First-principles data

- Pt6MgAl (Fm-3m): EAM (force field) Debye temperature (elastic) 255.9 K
- AsNO (I212121): r2SCAN Debye temperature (elastic) 371.6 K